Calculated properties

According to r²SCAN+U, Li2FeF4 (lithium iron fluoride) (No. 14) has a magnetic moment per atom of 0.00 μB per atom. According to r²SCAN+U, Mo3O5 (molybdenum oxide) (No. 14) has a formation energy from the elements of -1.93 eV per atom. According to r²SCAN+rVV10, VP2 (C2/m) has a mass density of 4.62 g/cm³, a cohesive energy of 4.70 eV per atom and a D(EF) of 0.107 per eV per atom. In experiments on it, the density is 4.557 g/cm³ (X-ray). At the r²SCAN+rVV10 level, Fe2SBr2 (No. 63) shows a mass density of 4.09 g/cm³, an energy above the lowest-energy combination of other phases of 19 meV/atom and a cohesive energy of 3.79 eV per atom. According to r2SCAN, Mg2Al2O5 (magnesium aluminum oxide) (No. 10) has an atomic volume of 9.4 Å^3/atom. At the r²SCAN+rVV10 level, BiSbSe4 (C2/m) shows a mass density of 6.52 g/cm³ and a cohesive energy of 2.96 eV per atom. According to r²SCAN+rVV10, Te2Se4 (No. 12) has a shear modulus of 5 GPa and a Young's modulus E of 14 GPa. At the a test of r²SCAN+U+rVV10's magnetic order (no splitting calculated) level, MoOBr2 (No. 15) shows a mean altermagnetic spin-splitting energy calculated with the HSE06 hybrid functional of 0.000 eV. According to the RPA on the volume (on r²SCAN's orbitals), Cs5BiH2 (cesium bismuth hydride) (No. 65) has a volume in the random-phase approximation of 41.76 Å^3/atom. According to r²SCAN+rVV10, ScNbF7 (scandium niobium fluoride) (No. 139) has an atomic volume of 12.9 Å^3/atom. According to r²SCAN+U, BaMgVF6 (barium magnesium vanadium fluoride) (No. 14) has a maximum on-site magnetic moment of 2.25 μB, a μ_0M_s of 0.00 T and an energetic preference for ferromagnetism over the lowest-lying alternative ordering of -10 meV per magnetic atom. At the r²SCAN+U level, Ni3GeO5 (No. 14) shows an atomic volume of 9.8 Å^3/atom. According to r2SCAN, FeCo4Al3 (P4/mmm) has a mass density of 6.79 g/cm³, an energy above the lowest-energy combination of other phases of 21 meV/atom, a cohesive energy of 4.74 eV per atom and a D(EF) of 0.23 per eV per atom. At the r2SCAN level, a (111) slab of HgCd2 intermetallic (No. 139) shows a vacuum work function of 3.99 eV. According to r2SCAN, CaZnSnN2 (calcium zinc tin nitride) (No. 160) has a mass density of 5.58 g/cm³, an energy above the lowest-energy combination of other phases of 47 meV/atom and a cohesive energy of 3.75 eV per atom. According to r²SCAN+rVV10, KMgAlIrO6 (No. 149) has a calculated E_gap of 0.78 eV. According to r²SCAN+U, SrCu3Al2Os2O12 (Pn-3) has a mass density of 7.58 g/cm³. At the r²SCAN+U level, Ni7O8 (nickel oxide) (No. 164) shows a maximum on-site magnetic moment of 1.87 μB, a μ_0M_s of 0.00 T, an absolute value of the spin polarization at EF of 100 % and an energetic preference for ferromagnetism over the lowest-lying alternative ordering of -63 meV per magnetic atom. According to HSE06, Rb2K4CdP2Te (No. 123) has a calculated E_gap of 1.29 eV. At the r2SCAN level, YCr2SiC (No. 63) shows a mass density of 5.21 g/cm³, an energy above the lowest-energy combination of other phases of 1 meV/atom, a cohesive energy of 5.10 eV per atom and a D(EF) of 0.41 per eV per atom. At the r2SCAN level, Ag2RhHfO5 (silver rhodium hafnium oxide) (No. 186) shows a mass density of 8.70 g/cm³, an energy above the lowest-energy combination of other phases of 251 meV/atom, a cohesive energy of 4.91 eV per atom and a D(EF) of 0.27 per eV per atom. According to r2SCAN, Sc3TlC (scandium thallium carbide) (No. 221) has a magnetic moment per atom of 0.00 μB per atom. At the r²SCAN+rVV10 level, AlTiS3 (R32) shows a mass density of 3.20 g/cm³, an energy above the lowest-energy combination of other phases of 104 meV/atom, a cohesive energy of 4.94 eV per atom and a D(EF) of 0.37 per eV per atom. At the r²SCAN+U level, KMoO2 (potassium molybdenum oxide) (No. 166) shows an E(trial's own order) − E(lowest order found, collinear or not) of 0.0 meV per magnetic atom, an energy gain of noncollinear order at fixed geometry of 8.6 meV per magnetic atom, an E(lowest collinear) − E(noncollinear) of 0.0 meV per magnetic atom, a noncoplanar stabilization energy relative to the most stable coplanar or collinear spin configuration of 0.0 meV per magnetic atom, a stabilization energy of the lowest collinear or noncollinear state relative to the ferromagnet of 61 meV per magnetic atom and a μ₀M (noncollinearity allowed) of 0.00 T.